third transition state in the aqueous cleavage of the Si-O bond of Si(OH)3-OSiH3 (a cluster model of SiO2) by HF with H3O⁺, 3 further explicit waters, etchant at 1 mol/L, its parts already together, associative path; at this point: Si-O breaks
functional: B3LYP-D4/C-PCM
length of the Si–O bond to the leaving group: 2.279 Å
imag. freq. (abs. value): 139 1/cm

transition state in the aqueous cleavage of the Si-O bond of Si(CH3)2-O in the ring Si(CH3)2O(SiH2O)2 (a cluster model of a low-k organosilicate) by water, 3 further explicit waters, in pure water, direct path with no adduct; at this point: Si-O forms, Si-O breaks and 4 H transfers
functional: B3LYP-D4/C-PCM
length of the Si–O bond to the leaving group: 2.753 Å
imag. freq. (abs. value): 119 1/cm
bond-forming Si–O distance: 1.804 Å
bond angle between the attacking and departing groups: 170 deg

second transition state in the aqueous cleavage of the Si-O bond of SiH(OSiH3)2-OSiH3 (a cluster model of hydrogen silsesquioxane) by water, 3 further explicit waters, in pure water, associative path; at this point: H transfer
functional: B3LYP-D4/C-PCM
length of the Si–O bond to the leaving group: 1.763 Å
imag. freq. (abs. value): 370 1/cm

the first transition state in the aqueous cleavage of the Si-O bond of Si(OPO(OH)2)(OSiH3)2-OSiH3 (a cluster model of SiO2) by F⁻, 3 further explicit waters, etchant at 1 mol/L, associative path; at this point: Si-F forms and H transfer
functional: B3LYP-D4/C-PCM
length of the Si–O bond to the leaving group: 1.678 Å
imag. freq. (abs. value): 164 1/cm
bond-forming Si–F distance: 2.181 Å
bond angle between the attacking and departing groups: 179 deg